First-principles data

1. clean (110)-oriented GaAs surface, surface Ga atom (bonded to 3 As, and to N of the adsorbate; 0.1 Å below the adsorbate-free surface's top heavy atom; one of 2 alike) beside the adsorbed product of the step Hf(NMe2)4 → Hf(NMe2)3* + NMe2*, adsorption density 0.74 nm⁻²: r²SCAN+rVV10 (remark: the product may have lower forms) minimum Ga–As bond length 2.46 angstrom, longest Ga–As bond length 2.57 angstrom, Ga–N bond length to the adsorbate 1.87 angstrom